Simulation summary

rhombohedral Sc₂MgAu₄Al in R3̄m, rhombohedral by r²SCAN => mean Sc Bader volume 10.5 Å^3, mean Mg Bader volume 5.9 Å^3, mean Au Bader volume 26.8 Å^3, mean Al Bader volume 10.0 Å^3
orthorhombic MnAlGe (manganese aluminum germanide) in Amm2, orthorhombic by r²SCAN => mean Mn Bader volume 14.8 Å^3, mean Al Bader volume 10.9 Å^3, mean Ge Bader volume 22.6 Å^3
monoclinic Y₃RuRh in P2₁/c, monoclinic by r²SCAN => mean Y Bader volume 17.4 Å^3, mean Ru Bader volume 30.7 Å^3, mean Rh Bader volume 32.9 Å^3
trigonal Sc₂Au₇Zn₁₂ in P3̄, trigonal by r²SCAN => mean Sc Bader volume 11.4 Å^3, mean Au Bader volume 23.0 Å^3, mean Zn Bader volume 13.6 Å^3
cubic La₅Mg₂Ru₃ in I2₁3, cubic by r²SCAN => mean La Bader volume 25.6 Å^3, mean Mg Bader volume 10.1 Å^3, mean Ru Bader volume 35.7 Å^3
tetragonal Ag₂Au₈Sb in P4/mmm, tetragonal by r²SCAN => mean Ag Bader volume 15.2 Å^3, mean Au Bader volume 19.4 Å^3, mean Sb Bader volume 22.1 Å^3
orthorhombic NiGeP in Pmn2₁, orthorhombic by r²SCAN => mean Ni Bader volume 11.3 Å^3, mean Ge Bader volume 15.7 Å^3, mean P Bader volume 16.2 Å^3
triclinic C₂₆H₁₂N₄S₂ in P1̄, triclinic by r2SCAN+rVV10 => mean C Bader volume 9.9 Å^3, mean H Bader volume 6.4 Å^3, mean N Bader volume 22.5 Å^3, mean S Bader volume 24.7 Å^3
C16H32N4O8S2 in P-1 by r2SCAN+rVV10 => mean C Bader volume 9.6 Å^3, mean H Bader volume 4.7 Å^3, mean O Bader volume 17.7 Å^3, mean N Bader volume 14.3 Å^3, mean S Bader volume 5.1 Å^3
trigonal Zr₃MoRh₂ in P3̄m1, trigonal by r²SCAN => mean Zr Bader volume 13.8 Å^3, mean Mo Bader volume 21.3 Å^3, mean Rh Bader volume 22.1 Å^3
tetragonal Tl₄Cd₃F₁₀ in I4/mmm, tetragonal by r²SCAN => mean Tl Bader volume 29.0 Å^3, mean Cd Bader volume 13.4 Å^3, mean F Bader volume 14.7 Å^3
Y2TiIr4Ga3 in P-4m2 by r²SCAN => mean Y Bader volume 15.3 Å^3, mean Ti Bader volume 10.7 Å^3, mean Ir Bader volume 24.7 Å^3, mean Ga Bader volume 13.7 Å^3
tetragonal La₇Pt₁₆ in I4̄2m, tetragonal by r²SCAN => mean La Bader volume 20.2 Å^3, mean Pt Bader volume 20.8 Å^3
monoclinic Cu₃Au₄Al₂ in C2/m, monoclinic by r²SCAN => mean Cu Bader volume 12.2 Å^3, mean Au Bader volume 21.2 Å^3, mean Al Bader volume 6.4 Å^3
monoclinic Ag₄Cl₃F₂ in C2/c, monoclinic by r²SCAN => mean Ag Bader volume 19.2 Å^3, mean Cl Bader volume 26.9 Å^3, mean F Bader volume 14.0 Å^3
orthorhombic CaAuGaAl in Cmc2₁, orthorhombic by r²SCAN => mean Ca Bader volume 13.5 Å^3, mean Au Bader volume 30.9 Å^3, mean Ga Bader volume 21.2 Å^3, mean Al Bader volume 13.1 Å^3
Cs2TlBr5 in Pnma by r2SCAN+rVV10 => mean Cs Bader volume 39.1 Å^3, mean Tl Bader volume 21.8 Å^3, mean Br Bader volume 39.6 Å^3
K3Ag3Ta2Se8 in C2/c by r2SCAN+rVV10 => mean K Bader volume 22.7 Å^3, mean Ag Bader volume 23.2 Å^3, mean Ta Bader volume 15.3 Å^3, mean Se Bader volume 37.2 Å^3
monoclinic Hf₂V₄Si₃C₃ in C2/c, monoclinic by r²SCAN => mean Hf Bader volume 12.8 Å^3, mean V Bader volume 8.9 Å^3, mean Si Bader volume 17.4 Å^3, mean C Bader volume 11.0 Å^3
β-strontium cyanamide by r²SCAN => mean Sr Bader volume 18.3 Å^3, mean C Bader volume 8.4 Å^3, mean N Bader volume 21.0 Å^3
cubic Ba₃Rh₄Ge₄ in I4̄3m, cubic by r²SCAN => mean Ba Bader volume 25.3 Å^3, mean Rh Bader volume 20.7 Å^3, mean Ge Bader volume 21.4 Å^3
tetragonal PuOs₂Si₂ in I4/mmm, tetragonal by r²SCAN => mean Pu Bader volume 19.4 Å^3, mean Os Bader volume 20.6 Å^3, mean Si Bader volume 12.1 Å^3
monoclinic CsCaTiBr₆ in C2, monoclinic by r2SCAN+U+rVV10 => mean Cs Bader volume 39.5 Å^3, mean Ca Bader volume 13.6 Å^3, mean Ti Bader volume 10.4 Å^3, mean Br Bader volume 40.6 Å^3
tetragonal Y₃AgIn₂ in P4/mmm, tetragonal by r²SCAN => mean Y Bader volume 18.0 Å^3, mean Ag Bader volume 30.1 Å^3, mean In Bader volume 35.0 Å^3